PBE0-D3(BJ) run on gas-phase reaction ZnEt2(NCMe) → ZnEt2 + MeCN, NCMe: acetonitrile (remark: not checked against measurements; a ligand is only loosely held) finished: bond strength as the dissociation enthalpy at T = 298 K = 17.5 kJ/mol, entropy of reaction, ΔS_rxn (T = 298 K, P = 1 bar) = 113 J/(mol K)
PBEsol ΔSCF on r²SCAN+rVV10 geometries run on pristine surface of amorphous InGaZnO4, C atom (bonded to H, 2 C and Pt, and to Zn of the surface) of intact adsorbed Pt(MeCp)Me3, areal coverage of 0.86 per square nanometer (remark: its lab check passed, but had no case like this; one small patch, and a learned potential made the glass) finished: binding energy Eb of the carbon 1s level with respect to the vacuum level of the surface without adsorbates (calibrated to one measured line) = 290.82 eV
r²SCAN+SOC run on BaPd2As2 (space group I4/mmm), r2SCAN structure finished: (ρ₀λ)_a, constant mean free path = 15.5 ×10⁻¹⁶ Ω m², ρ₀λ product along c (constant mean free path approximation) = 51.9 ×10⁻¹⁶ Ω m², ratio λ/⟨σ⟩ of mean free path to direction-averaged conductivity (constant λ) = 20.3 ×10⁻¹⁶ Ω m²
r²SCAN+rVV10 run on clean α-Al2O3(0001), Al atom (bonded to 2 C and Cl, and to 3 O of the surface) of intact adsorbed AlMe2Cl, areal coverage of 0.73 per square nanometer finished: length of the shortest aluminum–carbon bond = 2.18 angstrom, largest bonded Al–C distance = 2.22 angstrom, Al–Cl bond length = 2.46 angstrom, closest Al–O contact distance to the surface = 1.86 angstrom, longest adsorbate–surface Al–O bond = 1.94 angstrom, height relative to the topmost heavy atom of the surface before adsorption = 1.1 angstrom
optB88-vdW//rev-vdW-DF2 run on reaction H2* + Br* → HBr* + H* on Al-terminated γ-TiAl(110) (remark: the same calculation in rev-vdW-DF2 missed its lab check; only an estimate, as no saddle converged) finished: Ea relative to separately adsorbed reactants = 1.52 eV
transition-state theory on r²SCAN+rVV10 run on bare Cu(111) slab, reaction Ru(EtCp)2 → C14H17Ru* + H* (by C-H scission; Ru(EtCp)2 = bis(ethylcyclopentadienyl)ruthenium) at a full inhibitor layer of hexanethiol (bound by HexSH → C6H13S* + ½ H2; 6.1 per nm²), 10 Pa gas pressure, 1.48 nm² cell (remark: not checked against measurements; a surface atom is drawn up, over an unknown barrier; from a constrained structure, not a true saddle; with estimated vibrations) finished: Arrhenius Ea of the reaction from the adsorbed state at 250 °C = 5.96 eV, log10 A (s⁻¹), reaction from the adsorbed state, 250 °C = 13.9, log10(k/s⁻¹) from the adsorbed state at 250 °C = -43.5, log10 of the reactive sticking probability at 250 °C = -58.5
r²SCAN-D4//ωB97X-D3(BJ) run on gas-phase dissociation NEtMe2 → CH3N(CH2)CH2CH3 + H, parent molecule: ethyldimethylamine (remark: not checked against measurements) finished: bond dissociation energy at 0 K = 3.69 eV
rev-vdW-DF2 run on the reaction SiHCl2* → SiCl2* + H* on Si-terminated tetragonal MoSi2(112) (remark: not checked against measurements) finished: surface reaction energy ΔE, each adsorbate in its own cell = -0.25 eV
optB86b-vdW run on a bilayer of α-In2Se3 (fourfold side up) on α-In2Se3 (fourfold side down) sliding from AbBcA BaCcB to AbBcA CbAaC stacking, at +4% biaxial strain, sites lettered from the bottom, anions in capitals (remark: not checked against measurements; rough, as the gap is nearly or fully closed; sensitive to the choice of valence shells) finished: shear DW energy (FK model) = 0.691 eV/nm, FK-model line energy of a tensile stacking boundary = 1.239 eV/nm, domain wall (DW) width (tensile type, Frenkel-Kontorova estimate) = 4.70 nm
r²SCAN+rVV10 run on free-standing (-111) slab of monoclinic (P21/c) ZrO2 with 5 cation layers, 4 HF adsorbed on each surface per 44 Å² cell (remark: not checked against measurements) finished: mean cation q_Bader (cation layer 1 from the surface, two-face average) = 2.72 e, mean cation q_Bader (cation layer 2 from the surface, two-face average) = 2.67 e, mean cation q_Bader (cation layer 3 from the surface, two-face average) = 2.67 e
ωB97X-D3(BJ) run on gaseous RhH3, name: rhodium trihydride finished: zero-point energy = 0.570 eV
r²SCAN with HSE06 band edges + a polaron self-interaction correction run on 3C-SiC (space group F-43m), Sc on Si's site, in the growth that favours it most, with chemical potentials relative to the elements of -1.22 eV for Sc and -0.53 eV for Si (remark: not checked against measurements) finished: defect formation energy of the 0 charge state for EF at the valence band edge = 3.75 eV
ωB97X-D3(BJ) run on gaseous PtBr(CO)⁺, singlet, cation of: bromo(carbonyl)platinum finished: zero-point energy = 0.251 eV
transition-state theory on optB88-vdW//r²SCAN+rVV10 run on bare Ru(0001) slab, tetrakis(tert-butoxo)hafnium adsorbed, 10 Pa gas pressure, 1.57 nm² cell (remark: not checked against measurements) finished: log10 θ_mol,eq (fractional, non-reactive) at 250 °C = 0.0
PBEsol (partly with r²SCAN force constants) + T-matrix and Boltzmann transport run on β-trisilicon tetranitride (space group #176), Fe at an interstitial site, q = +1, S = 3/2, n_def = 1×10²⁰ cm⁻³, without phonon–carrier scattering, orientational average (remark: the same calculation in r2SCAN missed its lab check on dopants that give free carriers; the defect's scattering is probably a little low; leaves out scattering by the defect's spin or reorientation; this method makes the pure crystal's conductivity far too high) finished: extra thermal resistivity at T = 300 K = 2.6 m K/kW
rev-vdW-DF2 run on F in place of one Al atom 4.2 Å below the Al/Ru-terminated RuAl(110) surface (remark: this method missed its lab check on pure metals) finished: substitution energy ΔE_sub (F source: HF gas minus 0.5 H2, Al sink: solid Al) = 5.66 eV